{"formula": "reaction MoHCp2* → MoH(Cp)* + (Cp)* on Mo(110)", "xc": "RPBE//rev-vdW-DF2", "remark": "the saddle has no imaginary mode on a rigid slab", "forward activation barrier from the adsorbed reactant [eV]": 0.16}
{"formula": "2H-MoS2", "sg": "P63/mmc", "case": "vanadium (V, which isn't a vacancy) on Mo's site", "xc": "r2SCAN+rVV10 with HSE06 band edges", "remark": "a further charge may be stable; this method missed its lab check", "highest stable defect charge state [e]": 0.00, "minimum stable charge state [e]": -1}
{"formula": "amorphous Al2O3 with 7.2 OH per nm²", "case": "reaction [C6H6N]* + AlMe2(OiPr) → Me* + [C6H6N]AlMe(OiPr) (AlMe2(OiPr) = isopropoxodimethylaluminium) at a full inhibitor layer of aniline (bound by aniline + OH* → C6H6N* + H2O; 4.5 per nm²), 1.11 nm² cell", "xc": "rev-vdW-DF2//r2SCAN+rVV10", "remark": "not checked against measurements; one patch of a glass that a learned potential made; the slab has a lower form", "ΔE_rxn (separated reactants → adsorbed products) [eV]": -0.19, "reaction energy including product desorption, relative to the separated reactants [eV]": 0.54}
{"formula": "Al3Ti", "sg": "I4/mmm", "case": "W on Al's site, the 2b Al site, D022 structure", "xc": "r²SCAN", "ΔV_rel, 256-site supercell [Å³]": -0.4, "separation between the defect atom and its nearest Ti neighbour [angstrom]": 2.73, "Bader charge of the W defect atom [e]": -1.74}
{"formula": "α-cristobalite SiO2(101) surface with 4.9 Si-CH3 groups per nm²", "case": "C atom (in CO; bonded to O, and to C and Si of the surface) of reacted CO (turned into C2H3O (with CH3 from the slab, on Si)), coverage 0.61 per nm²", "xc": "HSE06 ΔSCF on r2SCAN+rVV10 geometries", "remark": "not checked against measurements; other products may be lower; less sure, as electrons probably drifted into a level that the hole pulls down", "ΔBE(C 1s) vs. C bonded to O in CO(g) [eV]": -4.48}
{"formula": "wurtzite GaN alloyed with Mg and Ti at 16.7% and 16.7% of the cation sites, respectively", "case": "stress-free, one quasi-random Ga32Mg8Ti8N48 cell", "xc": "r2SCAN+rVV10", "remark": "not checked against measurements", "lattice parameter a [angstrom]": 3.229, "unit-cell dimension along the c axis [angstrom]": 5.176}
{"formula": "electron-induced loss of a singly charged fluorine cation from gas-phase CHF2CF2CHF2 leaving neutral CHF2CF2CHF and 2 free electrons", "case": "parent molecule: 1,1,2,2,3,3-hexafluoropropane", "xc": "PBE0-D3(BJ)//ωB97X-D3(BJ)", "thermochemical onset at 0 K [eV]": 22.27}
{"formula": "gaseous AlMe(PH3)", "case": "name: methyl(phosphine)aluminium", "xc": "binary-encounter-Bethe (BEB) theory on Hartree-Fock orbitals with an ωB97M-V threshold", "remark": "not checked against measurements", "rate coefficient for ionization by electron impact (Maxwell–Boltzmann distribution, k_BT_e = 2 eV) [m³/s]": 1.5e-15, "rate coefficient for ionization by electron impact (Maxwell–Boltzmann distribution, k_BT_e = 3 eV) [m³/s]": 7.2e-15, "rate coefficient for ionization by electron impact (Maxwell–Boltzmann distribution, k_BT_e = 5 eV) [m³/s]": 3.1e-14, "rate coefficient for ionization by electron impact (Maxwell–Boltzmann distribution, k_BT_e = 10 eV) [m³/s]": 1.2e-13}
{"formula": "Au", "sg": "Fm-3m", "case": "O interstitial defect, under 1 bar of O2, if no compound forms", "xc": "r2SCAN+rVV10 on rescaled r2SCAN geometries", "remark": "the same calculation in r2SCAN missed its lab check on heats of solution", "log10 of the equilibrium concentration of dissolved O in atoms per host atom at 100 °C": -20.0, "log10 of the equilibrium concentration of dissolved O in atoms per host atom at 400 °C": -13.0, "log10 of the equilibrium concentration of dissolved O in atoms per host atom at 800 °C": -9.6}
{"formula": "Ge(OH)3-OSiH3 + H2PO4⁻ reaction (aqueous, Ge-O cleavage, SiGe oxide cluster model)", "case": "3 further explicit waters, etchant at 1 mol/L, associative path", "xc": "PBE0-D3(BJ)/SMD//B3LYP-D4", "remark": "this method missed its lab check; the change with temperature is unreliable", "lg(k/s⁻¹) per bond from Eyring theory at 80 °C and c(etchant) = 1 mol/L": 6.7, "lg(k/s⁻¹) per bond from Eyring theory at 160 °C and c(etchant) = 1 mol/L": 5.9}
{"formula": "Cu_i in amorphous Na2Si2O5", "case": "charge 0, mean over cells", "xc": "r²SCAN", "remark": "not checked against measurements; a learned potential made the glass; a lower path may be missing; charge or spin leaves the guest in some cells", "activation barrier for moving 10 Å from the ground-state site [eV]": 1.26}
{"formula": "Cl abstraction from SiCl3N(C(CH3)(NCH3))(CH3)* by the Si-terminated CoSi2(111) surface to give SiCl2N(C(CH3)(NCH3))(CH3)* and Cl*", "xc": "rev-vdW-DF2", "remark": "this method missed its lab check; a lower, chelated state may have been missed; the saddle is mainly another motion than the bond's breaking", "forward activation barrier from the adsorbed reactant [eV]": 0.80}